{"formula": "MgTe", "sg": "Pnnm", "xc": "r2SCAN+rVV10", "E_f [eV per atom]": -0.99, "experimental value": "MgTe (wurtzite, P63mc): formation enthalpy = -209.3 kJ/mol (298 K)"}
{"formula": "Be3Ge2O7", "sg": "P21", "xc": "r2SCAN meta-GGA", "G [GPa]": 72, "modulus of elasticity [GPa]": 176}
{"formula": "ordered In0.2Al0.8As", "sg": "P21", "xc": "MPB, on r2SCAN+rVV10 with the gap of HSE06", "short-wavelength limit of anomalous group-velocity dispersion in a waveguide [nm]": 696}
{"formula": "CuBeF4", "sg": "Pnma", "xc": "r2SCAN+U+rVV10", "computed band gap [eV]": 2.88}
{"formula": "La3S4", "sg": "Cmmm", "xc": "r2SCAN meta-GGA", "E_f [eV per atom]": -2.40, "experimental value": "La3S4 (I-43d): formation enthalpy = -401 kcal/mol (298 K)"}
{"formula": "TlCu2SbSe4", "sg": "P3121", "xc": "r2SCAN+rVV10", "G [GPa]": 19, "modulus of elasticity [GPa]": 50}
{"formula": "Zr3N4", "sg": "Cmmm", "xc": "r2SCAN meta-GGA", "crystal density [g/cm^3]": 5.80, "energy relative to competing phases [meV per atom]": 228, "crystal binding energy relative to isolated atoms [eV per atom]": 6.75, "D(EF) [per eV per atom]": 0.20, "experimental value": "Zr3N4 (cubic (c-Zr3N4), I-43d): density = 7.15 g/cm³"}
{"formula": "K4ZnSeS2 (0 1 -1)", "sg": "P-1", "xc": "r2SCAN meta-GGA", "specific surface energy [J/m^2]": 0.23}
{"formula": "FeBe4Al", "sg": "F-43m", "xc": "phonons alone in r2SCAN, at 300 K", "electron λ_mfp (300 K, r2SCAN) [nm]": 4.8}
{"formula": "NdZr3F15", "sg": "R3m", "xc": "r2SCAN meta-GGA", "remark": "4f moments left out", "net spin moment [μ_B/atom]": 0.00}
{"formula": "CdIn2TiO6", "sg": "R3", "xc": "r2SCAN, without spin-orbit coupling, over all directions", "conduction-band effective mass [m_0]": 0.37}
{"formula": "In8As2Se9", "sg": "P3", "xc": "r2SCAN, of the electrons alone, at long wavelengths", "index of refraction (n)": 2.623, "double refraction": 0.045}
{"formula": "K4PbGe3", "sg": "P-43n", "case": "temperature: 300", "xc": "r2SCAN meta-GGA", "c-axis lattice thermal conductivity at room temperature from the Boltzmann transport equation with r2SCAN [W/(m K)]": 0.28}
{"formula": "Ca3GeSe4", "sg": "P4/mmm", "xc": "r2SCAN+rVV10", "E_f [eV per atom]": -1.77}
{"formula": "ZnGaAlO4", "sg": "Imma", "xc": "r2SCAN meta-GGA", "computed band gap [eV]": 3.93}
{"formula": "BeSiN2", "sg": "P-42c", "xc": "a fit to the RPA's screening (on r2SCAN's bands)", "reciprocal screening length [Å⁻¹]": 1.50}
{"formula": "IrZn2", "sg": "I4/mmm", "xc": "r2SCAN+rVV10", "net spin moment [μ_B/atom]": 0.00}
{"formula": "rhombohedral Sb2Te3", "xc": "rev-vdW-DF2", "E_f [eV per atom]": -0.12, "experimental value": "formation enthalpy = -56.5 kJ/mol (rhombohedral, 298 K)"}
{"formula": "PdGa2", "sg": "Fm-3m", "xc": "phonons alone in r2SCAN, at 300 K", "electron λ_mfp (300 K, r2SCAN) [nm]": 6.3}
{"formula": "Al4SiO8", "sg": "C2/m", "case": "temperature: 300", "xc": "r2SCAN meta-GGA", "c-axis lattice thermal conductivity at room temperature from the Boltzmann transport equation with r2SCAN [W/(m K)]": 22.54}
{"formula": "PbLuCuSe3", "sg": "Pnma", "xc": "HSE06 hybrid DFT", "computed band gap [eV]": 2.02}
{"formula": "HfB2O5", "sg": "P31", "xc": "r2SCAN meta-GGA", "volume per atom [Å³/atom]": 8.4}
{"formula": "LiCu2Mn6Te9", "sg": "Imm2", "xc": "r2SCAN meta-GGA", "G [GPa]": 8, "modulus of elasticity [GPa]": 24}
{"formula": "Sr2Zr7O16", "sg": "P-1", "xc": "r2SCAN meta-GGA", "crystal density [g/cm^3]": 5.60, "crystal binding energy relative to isolated atoms [eV per atom]": 7.18}
{"formula": "Pb2GeTa4O13 (2 1 1)", "sg": "P21", "xc": "r2SCAN meta-GGA", "specific surface energy [J/m^2]": 1.01}
{"formula": "Lu2Au3Al5", "sg": "Cmc21", "xc": "r2SCAN meta-GGA", "net spin moment [μ_B/atom]": 0.00}
{"formula": "Li2CaMgP2", "sg": "P3m1", "xc": "SCAN", "volume per atom [Å³/atom]": 17.9}
{"formula": "ordered Hg0.25Cd0.75Sb0.75As0.5P0.75", "sg": "P21", "xc": "strained cells' levels (r2SCAN, without spin-orbit coupling)", "conduction-band deformation potential [eV]": 3.0}
{"formula": "ordered Cs2CdGe0.5Si0.5Te4 (0 1 1)", "sg": "Pca21", "xc": "r2SCAN+rVV10", "remark": "perhaps lowered by a distortion", "specific surface energy [J/m^2]": 0.34}
{"formula": "Li3ScTi4Co2Ni3Ge5", "sg": "C2", "xc": "r2SCAN+rVV10", "E_f [eV per atom]": -0.62}
{"formula": "GaGe2SbTe6", "sg": "R3", "case": "temperature: 600, bands: hse06, carriers: electrons, doping: 19", "xc": "strained cells' levels (r2SCAN, without spin-orbit coupling)", "conduction-band deformation potential [eV]": 0.5}
{"formula": "ordered Mg0.75Cd0.25O", "sg": "Pmn21", "xc": "HSE06 hybrid DFT", "volume per atom [Å³/atom]": 12.8}